First-principles data

(0001) MoPd2 surface (R-3m, rhombohedral), d_slab = 20.2 Å | MS-B86bl | workfunction 4.0 eV
Ti5AlSb2 (C2/c, monoclinic), neutral Ti_Al, relative to the pure elements, supercell of 32 atoms | DFT (r2SCAN) | E_f 2.0 eV